Calculations on 1L MoSe$_2$ in contact with Cd (10-10) with r2SCAN+rVV10 yield a change of vacuum level on adding the sheet of 0.205 eV.